ωB97M-V/SMD//B3LYP-D4 run on the aqueous cleavage of the Y-O bond of Y(OH)2(H2O)-OY(OH)2(H2O) (a cluster model of Y2O3) by HF2⁻, 3 further explicit waters, etchant at 1 mol/L, a path on which the metal first binds the new group (remark: this method missed its lab check; includes the metal's uptake of water; the metal may hold too few waters; forms with a further bridge, which can be much lower, were left out) finished: G_rel of the product complex (25 °C, reference: infinitely separated reactants) = -91.5 kJ/mol
r2SCAN-D4/SMD//B3LYP-D4 run on Si–O bond cleavage in Si(OSiH3)F2-OSiH3 (a cluster model of SiO2) by HF2⁻ in aqueous solution, 3 further explicit waters, etchant at 1 mol/L, associative path (remark: this method missed its lab check) finished: G_rel of the product complex (25 °C, reference: infinitely separated reactants) = -17.7 kJ/mol
r2SCAN-D4/SMD//B3LYP-D4 run on aqueous-phase Si–N bond cleavage by H2O in the silicon nitride model cluster Si(NH2)2F-NHSiH3, no further explicit waters, etchant at 1 mol/L, associative path (remark: this method missed its lab check) finished: G_rel of the product complex (25 °C, reference: infinitely separated reactants) = -28.7 kJ/mol
PBE0-D3(BJ)/SMD//B3LYP-D4 run on H3PO4-aided aqueous reaction of water with the SiO2 model cluster SiF3-OSiH3 that breaks the Si–O bond, 3 further explicit waters, etchant at 1 mol/L, associative path (remark: this method missed its lab check) finished: G_rel of the product complex (25 °C, reference: infinitely separated reactants) = 28.2 kJ/mol
ωB97M-V/C-PCM//B3LYP-D4 run on cleavage of the Ge–Ge bond in GeF3-GeH3 (Ge cluster model) by F⁻ in aqueous solution, 3 further explicit waters, etchant at 1 mol/L, associative path (remark: this method missed its lab check) finished: G_rel of the product complex (25 °C, reference: infinitely separated reactants) = -34.6 kJ/mol
r2SCAN-D4/SMD//B3LYP-D4 run on the aqueous cleavage of the Ge-O bond of Ge(OH)3-OSi(OH)3 (a cluster model of SiGe's oxide) by HF, 3 further explicit waters, etchant at 1 mol/L, associative path (remark: this method missed its lab check) finished: G_rel of the product complex (25 °C, reference: infinitely separated reactants) = 8.1 kJ/mol
ωB97M-V/SMD//B3LYP-D4 run on aqueous cleavage of the Si-N bond of Si(NH2)3-NHSiH3 (a cluster model of silicon nitride) by H2O2 (keeping its O-O bond), 3 further explicit waters, etchant at 1 mol/L, associative path (remark: this method missed its lab check) finished: G_rel of the product complex (25 °C, reference: infinitely separated reactants) = -38.7 kJ/mol
ωB97M-V/C-PCM//B3LYP-D4 run on NH4⁺-assisted W–O cleavage by aqueous HF2⁻ in the WO2(OH)-OWO2OH model of WO3, 3 further explicit waters, etchant at 1 mol/L, its parts already together, a path on which the metal first binds the new group (remark: this method missed its lab check; includes the metal's uptake of water; the metal may hold too few waters; forms with a further bridge, which can be much lower, were left out) finished: G_rel of the product complex (25 °C, reference: infinitely separated reactants) = -43.8 kJ/mol
r2SCAN-D4/SMD//B3LYP-D4 run on OH⁻ attack on Ge(SiH3)(OH)2–H (molecular model of SiGe) in water with rupture of the Ge–H bond, 3 further explicit waters, etchant at 1 mol/L, associative path (remark: this method missed its lab check) finished: G_rel of the product complex (25 °C, reference: infinitely separated reactants) = -22.6 kJ/mol
r2SCAN-D4/SMD//B3LYP-D4 run on NH3-facilitated reaction of water with SiH(SiH3)2-SiH3 (a silicon cluster model) that breaks the Si–Si bond in aqueous solution, 3 further explicit waters, etchant at 1 mol/L, associative path (remark: this method missed its lab check) finished: G_rel of the product complex (25 °C, reference: infinitely separated reactants) = -29.4 kJ/mol
PBE0-D3(BJ)/SMD//B3LYP-D4 run on Ga–P bond cleavage in Ga(OH)2(H2O)-PH2 (a cluster model of GaP) by HF in aqueous solution, no further explicit waters, etchant at 1 mol/L, a path on which the metal first binds the new group (remark: this method missed its lab check; includes the metal's uptake of water; the metal may hold too few waters) finished: G_rel of the product complex (25 °C, reference: infinitely separated reactants) = -32.8 kJ/mol
PBE0-D3(BJ)/SMD//B3LYP-D4 run on combined attack of HF and H3O⁺ on a Ge(OH)F2-OGe(OH)3 cluster representing GeO2 with Ge–O bond rupture in aqueous medium, 3 further explicit waters, etchant at 1 mol/L, its parts already together, associative path (remark: this method missed its lab check) finished: G_rel of the product complex (25 °C, reference: infinitely separated reactants) = 3.5 kJ/mol